Compound & Space group & Case & Theory & Remark & Result \\
\hline
V3Cr & Immm & - & HISS & doubtful: it relaxed to a cell whose proportions differ from the given one's by over 8% & electronic density of states near the Fermi level (within about 0.2 eV) 0.620 states/eV per atom; average v$_F$ 4.334 10⁵ m/s \\
MgPd$_2$Y & #225 & - & SCAN+rVV10 & - & electronic density of states near the Fermi level (within about 0.2 eV) 0.511 states/eV per atom; average v$_F$ 7.167 10⁵ m/s \\
TiIrGe & P-6m2 & - & v2-sregTM & - & electronic density of states near the Fermi level (within about 0.2 eV) 0.680 states/eV per atom; average v$_F$ 4.152 10⁵ m/s \\
Al$_7$Cu & #47 & in the unit cell of AgAl$_7$ & DFT-LDA & - & electronic density of states near the Fermi level (within about 0.2 eV) 0.394 states/eV per atom \\